PBEsol on HSE06 geometries predicts that Lu at the Hf position in monoclinic hafnium oxide (P21/c) (0 charge state, S = 1/2, symmetry close to C1) (remark: a lower, rearranged state exists) has a net spin on all the Hf atoms of -0.04 electrons, a net spin on all the Lu atoms of 0.01 electrons and a net spin on all the O atoms of 1.03 electrons.
r2SCAN on HSE06 geometries predicts that a pair made of Hf at the La position and Hf at the La position in hexagonal lanthanum oxide (+1 charge state, S = 1/2, symmetry close to C1) (remark: this charge is never the stable one) has a net spin on all the Hf atoms of 0.12 electrons, a net spin on all the La atoms of 0.43 electrons and a net spin on all the O atoms of 0.44 electrons.
DD-PBE0 on HSE06 geometries predicts that a pair made of Hf at the Si position and Li at an interstitial site in alpha-quartz silica (P3221) (0 charge state, S = 1/2, symmetry close to C2) (remark: this charge is never the stable one) has a net spin on all the Hf atoms of 0.64 electrons, a net spin on all the Li atoms of 0.01 electrons, a net spin on all the O atoms of 0.34 electrons and a net spin on all the Si atoms of 0.02 electrons.